Simulation summary

formula  system  functional  remark  isotropic hyperfine coupling constant of ¹⁷⁷Hf [MHz]  b(¹⁷⁷Hf) in A∥ = a + 2b [MHz]
monoclinic hafnia  $\mathrm{Ni_{Hf}}$, charge +1, spin 1/2, about C1 symmetry, nucleus: Hf with 7 O at 2.03 to 2.40 Å, 2.4 Å from the atom with the most spin  DD-PBE0 on HSE06 geometries  hardly checked against measurements for such a metal; a lower, rearranged state exists; the ground state is unsure; the isotropic part lacks core polarization  -11.1  -0.54